Formula, Symmetry, System, Method, Lattice constant a [Å], Lattice constant c [Å], Mean distance from the doped site to its 4 nearest neighbours [Å], Change in volume per atom [%]
GaAlP2, R3m, "Ge substituting for P (next to 1 Al and 3 Ga), under +4.5% of biaxial strain in the (0001) plane ({111} on the underlying cubic axes), 1 in 14", GGA-PBEsol, 4.031, 18.49, 2.472, -0.076